Computed values

At the r²SCAN on PBEsol geometries level, substitutional Zr on the Rh site at the 1/2⟨110⟩ edge dislocation in cubic Rh (Fm-3m) (1/2⟨110⟩(111) slip system, dislocation line along ⟨112⟩, one defect every 9.3 Å along the dislocation) (remark: this method missed its lab check in other metals) shows a binding energy to the dislocation (positive if they attract) of 0.75 eV.
According to DFT (r2SCAN), C on an interstitial site at the Shockley partial with a 90° angle between Burgers vector and dislocation line in cubic Si (Fd-3m) (Burgers vector 1/6⟨112⟩, line along ⟨110⟩, glide plane (111), core structure: glide set, with the single-period reconstruction, one defect per 15.4 Å of line) (remark: this method missed its lab check) has a binding energy to the dislocation (positive if they attract, Fermi level 0.08 eV above the valence band) of 2.12 eV and a binding energy to the dislocation (positive if they attract, Fermi level 0.59 eV above the valence band) of 2.28 eV.